Calculated properties

Ca₂AuSb (space group Fm3̄m) / PBEsol (remark: without LO-TO splitting) / highest zone-center phonon: 182 cm⁻¹
NbWMoO9 (space group P3m1) / HSE06 / volume: 14.4 Å³ per atom
Gd₃GaO (space group P4̄m2) / PBEsol / magnetic moment: 0.00 μB per atom
HfNbN₂ (space group P3̄m1) / PBEsol+DMFT / largest lasting moment of a d shell in the paramagnet: 0.062 μB / largest instantaneous moment of a d shell: 1.574 μB / mass enhancement of the quasiparticles: 1.033
Cd₃ZnTe₄ (space group Pmm2) / DD-RSH-CAM / calculated smallest direct gap: 1.847 eV
HfTaGa (space group Fmmm) / HSE06 / density of states within about 0.2 eV of the Fermi level: 0.248 states/eV per atom
InGaAl₂N₄ (space group I4̄2m), -1.2% biaxial strain in the (001) plane / r2SCAN / energy relative to the unstrained cell: 2.796 meV/atom / mean in-plane stress, positive in tension: -3.075 GPa
In₇NAs₆ (space group R3m) / SOGGA (remark: doubtful: it includes the strain energy of another functional's geometry) / formation energy: -0.02 eV per atom
Ti₂Pt₂Ni₂InAl (space group P4̄m2), -0.5% uniaxial strain along [001] / r2SCAN (remark: without LO-TO splitting) / highest zone-center phonon: 325 cm⁻¹
Zr₃WN₄ (space group Pmm2) / rVV10 (remark: doubtful: it includes the strain energy of another functional's geometry) / formation energy: -1.32 eV per atom
Ta2Se (space group P4/nmm) / r2SCAN+D3(BJ) / lowest optical phonon at the zone centre (negative if imaginary): 43.97 cm⁻¹
Fr₂AgBiBr₆ (space group Fm3̄m) / r2SCAN / density: 5.596 g/cm³ / mean distance to the nearest neighbour: 3.071 Å / lattice constant a: 11.38 Å / mean distance from Br to its 2 nearest neighbours: 2.846 Å
Sr₇CaN₄ (space group R3m) / r2SCAN+SOC / formation energy: -0.71 eV per atom
HfV₂C₃ (space group P3̄m1) / PBEsol / formation energy: -0.61 eV per atom
Ga₃AlN₃P (space group P3m1) / r2SCAN (remark: without LO-TO splitting) / highest zone-center phonon: 732 cm⁻¹
gamma-Si₃N₄ / non-SCC DFTB (tight binding) / lowest optical phonon at the zone centre (negative if imaginary): -491.0 cm⁻¹